Simulation summary

formula & symmetry & case & method & remark & result & observed \\
\hline
YAgSSe & P21 & - & N12-SX & - & effective mass of electrons 0.44 mₑ & - \\
tetragonal Ac$_4$O$_4$BrCl$_3$ & I4mm, #107 & - & GGA-PBEsol & - & G$_H$ 33.57 GPa; VRH Young's modulus 86.85 GPa; maximum phonon frequency at Γ (simulation cell) 487.1 cm^-1; energy relative to the composition-weighted average of AcOBr and AcOCl in their P4/nmm forms 5.152 meV/atom; Voigt-Reuss-Hill Poisson ratio ν$_{VRH}$ 0.294; v$_L$ (polycrystal) 3.902 km/s & - \\
hexagonal Pd$_6$Sn$_2$Si & P$\bar{6}$2m, #189 & - & PET-MAD-S 1.6 (machine-learned potential) & - & mean atomic volume 16.2 Å3/atom & - \\
hexagonal IrCo & P$\bar{6}$m2, #187 & - & r2SCAN+rVV10 & - & density of states within about 0.2 eV of the Fermi energy 0.804 states/eV per atom; mean Fermi velocity ⟨v$_F$⟩ 4.166 10⁵ m/s; spin polarisation near the Fermi level -26.35 %; maximum local spin moment 2.112 μB & - \\
Sb2S3 & - & sheet & HSE06@PBE & - & calculated energy gap 1.78 eV & - \\
tetragonal HfSiO$_4$ (hafnium silicate) & I4$_1$/amd, #141 & Pb on the Hf site, on 1 of 6 sublattice sites & revTPSS & - & calculated largest gap near E$_F$ 1.980 eV; calculated energy gap between occupied and unoccupied states 1.980 eV & undoped HfSiO4 (amorphous): band gap = 6.0 eV \\
orthorhombic Ca$_2$MgAsSb & Cmc2$_1$, #36 & Sc on the Ca site (9-fold site), on 1 of 12 sublattice sites & LDA & doubtful: it includes the strain energy of another functional's geometry & ΔE$_{sub}$ 0.97 eV & - \\
monoclinic Ti$_4$Zr$_2$C$_5$ & C2/m, #12 & Na on the Zr site, on 1 of 6 sublattice sites & HSE & - & density of states within about 0.4 eV of the Fermi energy 0.275 states/eV per atom & - \\
CrB-type yttrium monosilicide(001) & Cmcm, #63 & 22.8-Å-thick slab & r²SCAN & - & average nearest-neighbor distance 2.711 Å; separation of the film's two opposite outermost atomic planes 21.23 Å; smallest interatomic separation 2.397 Å & - \\
delafossite silver gallium oxide & R$\bar{3}$m, #166 & - & HSEsol & - & calculated largest gap near E$_F$ 2.081 eV; calculated energy gap between occupied and unoccupied states 2.081 eV & band gap = 2.4 eV (α) \\
Sc4SiAsS2 & P2/m & Al substituting for Si, 1 in 4 & r²SCAN & - & unit-cell edge length a 6.567 Å; b 3.761 Å; unit cell dimension c 6.618 Å; mean distance between the dopant and its 6 nearest neighbours 2.740 Å; per-atom volume change ΔV/V$_0$ 0.367 % & - \\
orthorhombic NaScP$_2$S$_6$ & Fdd2, #43 & - & RS-DDH & - & calculated largest gap near E$_F$ 4.396 eV; calculated energy gap between occupied and unoccupied states 4.396 eV & - \\
TaSi2C3 & Cmc21 & (110) surface, 14.7 Å film & WC & doubtful: it includes the strain energy of another functional's geometry & E$_{surf}$ 2.47 J/m^2 & - \\
Co5Si & P4/mmm & (101) surface, 5.0 Å film & GGA-PBEsol & - & magnetization M 1.16 μB per atom & - \\
monoclinic Mo$_2$S$_3$Te & P2/m, #10 & neutral Te interstitial, 24-atom supercell, referenced to the pure elements & optB86b-vdW & doubtful: it includes the strain energy of another functional's geometry & energy of formation 2.38 eV & - \\
orthorhombic Mo$_3$GeSi$_5$ & Imm2, #44 & - & PET-OMAD-S (machine-learned potential) & - & mean atomic volume 13.5 Å3/atom & - \\
hexagonal Hf$_2$V$_3$Fe(10$\bar{1}$0) & P6$_3$/mmc, #194 & 8.9-Å-thick slab & r²SCAN & - & WF 3.61 eV & - \\
hexagonal Y$_2$CuAl$_3$(10$\bar{1}$0) & P6$_3$/mmc, #194 & 14.3-Å-thick slab & GGA-PBEsol & - & E$_{surf}$ 1.39 J/m^2 & - \\
tetragonal RuCoCu$_2$(110) & P4/mmm, #123 & 3.5-Å-thick slab & GGA-PBEsol & - & E$_{surf}$ 2.23 J/m^2 & - \\
tetragonal AmOCl (americium oxychloride) & P4/nmm, #129 & (100) surface plane, 7.9-Å-thick slab & HSE & - & maximum local spin moment 5.368 μB & - \\
trigonal MgY$_2$Rh$_3$(10$\bar{1}$0) & P$\bar{3}$m1, #164 & 4.0-Å-thick slab & GGA-PBEsol & doubtful & density of states within about 0.2 eV of the Fermi energy 0.552 states/eV per atom & - \\
orthorhombic AgIn$_2$SbTe$_2$(010) & Cmc2$_1$, #36 & 11.8-Å-thick slab & r²SCAN & - & CBM depth below vacuum 3.98 eV & - \\
TaW3S4Se4 & Pmm2 & Cl substituting for Se (next to 3 W), 1 in 8 & rev-vdW-DF2 & - & ΔE$_{sub}$ 0.35 eV & - \\
La3Rh2In2Ga & Amm2 & - & r²SCAN & - & transverse acoustic velocity v$_T$ in polycrystalline form 1.652 km/s; elastic-constant Debye temperature T$_D$ 188.9 K & - \\